Simulation summary

r2SCAN+D3(BJ) predicts that a 2D sheet of rhombohedral cadmium(II) bromide (CdBr₂) (space group R3̄m) (4 layers) has a calculated band gap of 3.60 eV.

PBEsol gives a (110)-oriented tetragonal intermetallic WIr₂In surface (space group P4/mmm) (4.0 Å film) a work function of 4.77 eV.

r2SCAN gives a (001)-oriented monoclinic intermetallic Pt₂Ni₅Ga₂ surface (space group C2/m) (11.0 Å film) a surface energy of 1.71 J/m².

r2SCAN+SOC gives a neutral Al monovacancy (V_Al) (site 1 of 6) in monoclinic ordered Ba₀.₂₅Ca₀.₇₅Al₂ (space group Cm) (36-atom cell, from the pure elements) (remark: doubtful: it includes the strain energy of another functional's geometry) a formation energy of 0.89 eV.

HSE06 predicts that the (11-20) surface of Lu2Te3 (space group R-3) (11.0 Å film) has an ionization energy of 6.08 eV.

PBEsol gives orthorhombic La₂Y₂BiSb (lanthanum yttrium bismuth antimonide) (space group Imma) a formation energy of -0.82 eV per atom.

mBEEF gives the (10-10) surface of Ca2Mg3Ir (space group P63/mmc) (5.1 Å film) (remark: doubtful: it includes the strain energy of another functional's geometry) a surface energy of 0.70 J/m².

r2SCAN+D3(BJ) gives a 2D sheet of trigonal Se1 Ta1 Te1 (space group P3m1) (1 layer) a cleavage energy of 0.46 J/m².